Calculated properties

DFT (r2SCAN) run on Rh4Zn3Sn (space group R-3m) finished: formation energy = -0.5 eV/atom
r²SCAN+rVV10 run on orthorhombic TaNF₂ (space group #61) finished: formation energy = -2.6 eV/atom
r²SCAN+rVV10 run on hexagonal AlTiSe₃ (space group #194) finished: formation energy = -1.1 eV/atom
DFT (r2SCAN) run on monoclinic InThMo₂N₅ (space group #11) finished: formation energy = -0.8 eV/atom